Simulation summary

TaSi4C5 [R3m] / PET-OMAD-S (machine-learned potential) / elastic stiffness constant C44: 57.38 GPa
Mg2CsRbF6 [No. 123] / DFT (PBEsol) / formation enthalpy: -3.3 eV/atom